* adsorbate-free Ru(0001) versus β-phase Si3N4(0001) with coverages of 6.0 OH nm⁻² and 6.0 NH nm⁻², initial uptake of RuO4 with no inhibitor, precursor at 10 Pa: transition-state theory on optB88-vdW//r²SCAN+rVV10 (no better than guessing on published processes) (remark: r2SCAN+rVV10 missed its lab check on sticking probabilities; first steps on ideal surfaces, not a film's selectivity; the limits are for a further step that takes 1 s or no time; the slab has a lower form; this approach missed its lab check on selectivity; uptake on Ru(0001) may be too high) log₁₀ of uptake rate on Ru(0001) over hydroxylated Si3N4 (lower limit, 150 °C) 11.9, log₁₀ of uptake rate on Ru(0001) over hydroxylated Si3N4 (lower limit, 250 °C) 10.3, log₁₀ of uptake rate on Ru(0001) over hydroxylated Si3N4 (lower limit, 350 °C) 9.1, upper limit of lg of the ratio of uptake rates, Ru(0001) over hydroxylated Si3N4, at 150 °C 23.0, upper limit of lg of the ratio of uptake rates, Ru(0001) over hydroxylated Si3N4, at 250 °C 21.8, upper limit of lg of the ratio of uptake rates, Ru(0001) over hydroxylated Si3N4, at 350 °C 20.9